DFT results

formula; symmetry; method; remark; energy of mixing from GeS and GeTe in the Fm-3m structure [meV/atom]
Ge4TeS3; Pm-3m, #221; PBEsol0; doubtful: it includes the strain energy of another functional's geometry; 91.12